DFT results

When MgSe4SnZn (I-4, no. 82) is calculated with PET-MAD-S 1.6 (machine-learned potential), the compression modulus is 32 GPa.